Q: What does HSE06 hybrid DFT give for Ba2SrMn2O8 [R-3m] (+1.5% biaxial strain in the (0001) plane, other dimensions held) (remark: without LO-TO splitting)?
A: The highest optical phonon frequency at Γ is 888 1/cm.

Q: What does GGA-PBEsol give for FeRhPt4 [Amm2, no. 38] (lattice parameters set to FeRhNi4 values) (remark: without LO-TO splitting)?
A: The highest optical phonon frequency at Γ is 378 1/cm.

Q: What does GGA-PBEsol give for Ca2Rh3Ni2B4 [Fmmm, no. 69] (remark: without LO-TO splitting)?
A: The highest optical phonon frequency at Γ is 700 1/cm.

Task: estimate the MACE-MPA-0 (machine-learned potential) result for Mo2TiSi3 [Amm2, no. 38] (remark: without LO-TO splitting).
Answer: highest optical phonon frequency at Γ 363 1/cm